First-principles data

Task: estimate the BEEF-vdW on rev-vdW-DF2 geometries result for an ordered monolayer of the phosphonic acid C6H7O3P (R-PO(OH)2 → RPO3H* + ½ H2, R = phenyl) on adsorbate-free Ir(111) surface (coverage 3.93 molecules nm⁻², 2 per surface cell) (remark: not checked against measurements).
Answer: substrate workfunction (WF) before SAM deposition 5.73 eV

Q: What does optB88-vdW on rev-vdW-DF2 geometries give for an ordered monolayer of the phosphonic acid C6H6F9O3P (R-PO(OH)2 → RPO3H* + ½ H2, R = 1H,1H,2H,2H-perfluorohexyl) on adsorbate-free Pt(111) surface (coverage 3.75 molecules nm⁻², 1 per surface cell) (remark: not checked against measurements; noisy by about 0.05 eV)?
A: The substrate workfunction (WF) before SAM deposition is 6.00 eV.

Task: estimate the BEEF-vdW on rev-vdW-DF2 geometries result for an ordered monolayer of the amine C12H27N (R-NH2 → RNH2*, R = dodecyl) on Ta-terminated (0001) face of θ-TaN (coverage 4.48 molecules nm⁻², 1 per surface cell) (remark: not checked against measurements).
Answer: substrate workfunction (WF) before SAM deposition 5.26 eV

Task: estimate the optB88-vdW on rev-vdW-DF2 geometries result for an ordered monolayer of the carboxylic acid C19H38O2 (R-COOH → RCOO* + ½ H2, R = octadecyl) on bare NiAl(110) (4.33 molecules per nm², 1 per cell) (remark: not checked against measurements; noisy by about 0.05 eV).
Answer: substrate workfunction (WF) before SAM deposition 4.89 eV

Task: estimate the r2SCAN+rVV10 on rev-vdW-DF2 geometries result for an ordered monolayer of the phosphonic acid C4H11O3P (R-PO(OH)2 → RPO3* + H2, R = butyl) on bare Al(111) (4.15 molecules per nm², 2 per cell) (remark: not checked against measurements).
Answer: substrate workfunction (WF) before SAM deposition 4.15 eV